[PBE] cotunnite-type CaH2 (Pnma), (100) surface, 14.8 Å film: distance between the film's outermost nuclei = 13.86 Å, shortest distance between two atoms = 2.175 Å
[PBEsol] (110) cubic lutetium dihydride surface, slab thickness = 5.3 Å: distance between the film's outermost nuclei = 3.734 Å, shortest distance between two atoms = 2.047 Å